Calculations on Cr2Cu3Sb4 (P63/mmc) with DFT (r2SCAN) yield a mean atoms-in-molecules (AIM) basin volume for Cr of 11.4 Å^3, a mean atoms-in-molecules (AIM) basin volume for Cu of 13.9 Å^3 and a mean atoms-in-molecules (AIM) basin volume for Sb of 25.5 Å^3.

With DFT (r2SCAN), we obtain for Ta3Mo7 (C2/m, no. 12) a mean atoms-in-molecules (AIM) basin volume for Ta of 15.1 Å^3 and a mean atoms-in-molecules (AIM) basin volume for Mo of 16.7 Å^3.

With DFT (r2SCAN), we obtain for Ni2Cu8Au (C2/m, no. 12) a mean atoms-in-molecules (AIM) basin volume for Ni of 11.4 Å^3, a mean atoms-in-molecules (AIM) basin volume for Cu of 11.2 Å^3 and a mean atoms-in-molecules (AIM) basin volume for Au of 17.6 Å^3.

With DFT (r2SCAN), we obtain for Ba5Pd2Ag (I4/mcm, no. 140) a mean atoms-in-molecules (AIM) basin volume for Ba of 35.3 Å^3, a mean atoms-in-molecules (AIM) basin volume for Pd of 36.1 Å^3 and a mean atoms-in-molecules (AIM) basin volume for Ag of 51.7 Å^3.